First-principles data

Compound  Symmetry  Case  Functional  Remark  Electrical resistivity at 300 K [uOhm cm]
orthorhombic AlAsGaN  P222_1, no. 17  (010)-plane biaxial strain: -1%  DFT (r2SCAN)  doubtful  72.0
rhombohedral C2Zr3  R3m, no. 160  -  DFT-PBEsol  -  39.5
HfSc2B6  P6/mmm  -  DFT-PBEsol  -  8.4
rhombohedral ScSe2Zn  R-3m, no. 166  at the lattice parameters of MgScSe2  DFT-PBEsol  -  67.9
trigonal Al2BaH2  P-3m1, no. 164  at the lattice parameters of BaGa2H2  DFT-PBEsol  doubtful  21.9
Ti3Zn2Si  P4/mmm  -  DFT-PBEsol  -  30.1
cubic Ag3Ir  Pm-3m, no. 221  -  DFT (r2SCAN)  -  8.2
orthorhombic C4NbRuW2  Cmm2, no. 35  -  DFT-PBEsol  -  25.9
tetragonal AuCuPd4  P4/mmm, no. 123  -  DFT-PBEsol  -  7.8
hexagonal Ag3LaZn2  P6/mmm, no. 191  -  DFT-PBEsol  -  27.6
Pt2CuAl  P4/mmm  -  DFT (r2SCAN)  -  10.9
TiCoSi  P63mc  -  DFT (r2SCAN)  -  75.6
tetragonal NTaZr  P4/nmm, no. 129  -  DFT (r2SCAN)  -  21.6
orthorhombic ordered TaW0.5Mo1.5  Amm2, no. 38  -  DFT-PBEsol  -  4.7
ScRuZn2  I4/mmm  on the lattice of YRuZn2  DFT-PBEsol  -  20.1
tetragonal BaNi2ScSi2  P4mm, no. 99  -  DFT-PBEsol  -  55.3
ScNiAl2  Cmcm  -  DFT-PBEsol  -  18.6
Pd7Sb  Fm-3m  -  DFT-PBEsol  -  35.7
Ti2Nb2CN3  Amm2  -  DFT-PBEsol  -  46.8
hexagonal AgCu3  P-6m2, no. 187  -  DFT (r2SCAN)  -  3.0
orthorhombic N2NbV  Imm2, no. 44  -1.2% strain applied along the [001] axis  DFT-PBEsol  doubtful  25.6
cubic Rh3Zn  Pm-3m, no. 221  -  DFT-PBEsol  -  19.2
tetragonal PdRh2Sn  I4/mmm, no. 139  -  DFT (r2SCAN)  -  28.0
orthorhombic B2LaRhRu2  Cmmm, no. 65  -  DFT (r2SCAN)  -  28.0